DFT results

1. ZnSiBi2 in I-42d: r²SCAN+rVV10, with independent particles imaginary part of the film's refractive index at 365 nm 2.67, film refractive index at 365 nm 3.43
2. V2Nb7O10 in P4/mmm, #123: r²SCAN+U, with independent particles imaginary part of the film's refractive index at 365 nm 1.94, film refractive index at 365 nm 2.32